MgO in Fm-3m, recoiling O atom, bonded to 6 Mg, 184-atom cell at 0 K, kicked about 3° off [211], 33° from pointing at a bonded neighbour, on a line that passes 1.1 Å from the Mg atom 1.8 Å ahead, one trajectory after a recoil of 42.8 eV / DFT-r2SCAN (remark: not checked against measurements) / stored energy E_stored of the displacement damage after structural relaxation 10.10 eV
Si2N2O (disilicon dinitride oxide), recoil event initiated on the nitrogen sublattice, sinoite (c < b < a), bonded to 3 Si, 200-atom model, 0 K, kick ~3° from [100], 59° from aiming at a bonded neighbour, trajectory line 1.1 Å from the O atom 2.5 Å ahead, 18.8 eV knock-on, one trajectory / DFT-r2SCAN (remark: not checked against measurements) / stored energy E_stored of the displacement damage after structural relaxation 10.40 eV
BN (boron nitride) in F-43m, recoil event initiated on the nitrogen sublattice, PKA bonded to 4 B, 184-atom supercell, 0 K, recoil along [-0.08 -1 -0.75], 33° from the direction to a bonded neighbor, impact parameter 0.4 Å relative to the N atom 2.5 Å ahead / r2SCAN molecular dynamics (remark: not checked against measurements) / stored energy of the relaxed damage for a recoil energy of 32.6 eV 14.61 eV / stored energy of the relaxed damage for a recoil energy of 35.7 eV 14.61 eV
AlN in P63mc, recoiling Al atom, wurtzite structure, bonded to 4 N, 192-atom cell at 0 K, kicked about 3° off [000-1], 69° from pointing at a bonded neighbour, on a line that passes 0.2 Å from the N atom 3.1 Å ahead / r2SCAN molecular dynamics (remark: not checked against measurements) / stored energy of the relaxed damage for a recoil energy of 106 eV 11.96 eV
Sb2Te3, recoiling Sb atom, tetradymite structure, bonded to 6 Te, 140-atom cell at 0 K, at r2SCAN+rVV10's lattice, kicked along [-0.49 -0.51 1 -0.26], 24° from pointing at a bonded neighbour, on a line that passes 1.3 Å from the Te atom 2.9 Å ahead, one trajectory after a recoil of 13.1 eV / RPBE on r2SCAN geometries (remark: not checked against measurements) / stored energy E_stored of the displacement damage after structural relaxation 3.04 eV
HfO2 (hafnium dioxide), recoil event initiated on the oxygen sublattice, 192-atom monoclinic baddeleyite cell at 0 K, a < b < c setting, β = 99°, one event with 22.6 eV transferred to an atom bound to 3 Hf, knocked approximately 3° away from [010] and 40° away from a bonded neighbour, with the O atom 2.5 Å ahead lying 1.2 Å off the initial line of flight / RPBE on r2SCAN geometries (remark: not checked against measurements) / stored energy E_stored of the displacement damage after structural relaxation 4.80 eV
AlAs in F-43m, recoiling As atom, bonded to 4 Al, 144-atom cell at 0 K, kicked about 3° off [111], 68° from pointing at a bonded neighbour, on a line that passes 2.1 Å from the Al atom 4.2 Å ahead, one trajectory after a recoil of 14.3 eV / DFT-r2SCAN (remark: not checked against measurements) / stored energy E_stored of the displacement damage after structural relaxation 5.15 eV
WS2 (tungsten disulphide), recoil event initiated on the sulfur sublattice, 2H phase, CN = 3 (W), 150-atom supercell, T = 0 K, r2SCAN+rVV10 lattice parameters, v₀ ∥ [0.8 -1 0.2 -0.14], 60° from a bond axis, miss distance 1.4 Å to the S atom 2.8 Å ahead / r2SCAN molecular dynamics (remark: not checked against measurements) / stored energy of the relaxed damage for a recoil energy of 14.3 eV 6.51 eV